Computed values

Q: What does MACE-MPA-0 (machine-learned potential) give for In3GaS6 (indium gallium sulfide) (R3)?
A: The formation energy is -0.50 eV per atom.